First-principles data

compound, system, method, remark, thermodynamic charge transition level ε(-1/-2) referenced to the In₀.₅Ga₀.₅As valence band maximum [eV]
arsenic dangling bond (backed by two gallium atoms and one indium atom) with added chlorine near the interface of In₀.₅Ga₀.₅As(110) with Al₂O₃, "1.0 Å into In₀.₅Ga₀.₅As from interface 2, the lower-side (110) In₀.₅Ga₀.₅As–Al₂O₃ interface", r2SCAN, one site in one model; one charge is only metastable; a lower structure may be missing; the passivant doesn't stay bonded at the defect; the defect moves or rebonds away from this site; the same calculation in HSE06 missed its lab check, 0.69